First-principles data

| formula | symmetry | method | average volume per atom [Å^3/atom] |
|---|---|---|---|
| CaYIr | C2/m, monoclinic | r²SCAN | 27 |
| ScMnCu₄Zn₂ | P4/mmm, tetragonal | r²SCAN | 14 |